First-principles data

VASP (PBE) gives Sb in Ag at 410 °C and −1.5 GPa (remark: positive pressure is hydrostatic tension) an activation barrier for impurity exchange with a neighbouring vacancy of 0.476 eV, a ΔV_rel(solute) of 7.69 Å³, a Q (impurity diffusion) of 1.37 eV and a log10 of the impurity diffusion coefficient in cm² s⁻¹ of -12.05.

r²SCAN+rVV10 predicts that KSc2F7 (Cmmm) has a calculated E_gap of 6.57 eV.

DFT-PBEsol predicts that F on Si(111) at +0.6% strain (remark: counted from the hydrogen-terminated face) has an induced surface stress of -0.367 N/m.

DFT-r2SCAN gives BaAl3 (R-3m, rhombohedral) an atomic volume of 23.7 Å³ per atom.